Simulation summary

At the r²SCAN+rVV10 level, an unsupported (001) nanosheet comprising 6 cationic layers of t-HfO<sub>2</sub> (P42/nmc) (indexed on a 3.6 × 3.6 × 5.2 Å cell, with 2 HCl taken up on each face per 25 Å² cell) (remark: not checked against measurements) shows a surface excess stress parallel to the cell edge of length 5.04 Å (positive values indicate tension) of -4.35 N/m, a surface stress ⊥ 5.04 Å cell edge (+ tensile, − compressive) of -4.35 N/m and a magnitude of the surface stress f<sub>xy</sub> (x along the 5.04 Å cell edge) of 0.60 N/m.
According to r²SCAN+rVV10, a freestanding (100)-oriented Hf<sub>0.5</sub>Zr<sub>0.5</sub>O<sub>2</sub> thin film 6 cation layers thick, cut from the ferroelectric orthorhombic Pca2_1 phase (polar axis c, Hf and Zr in alternate planes, with 1 × (O replaced by 2 F) on each face per 26 Å² cell) (remark: not checked against measurements) has a surface excess stress parallel to the cell edge of length 5.04 Å (positive values indicate tension) of 0.02 N/m, a surface stress ⊥ 5.04 Å cell edge (+ tensile, − compressive) of -0.61 N/m and a magnitude of the surface stress f<sub>xy</sub> (x along the 5.04 Å cell edge) of 1.76 N/m.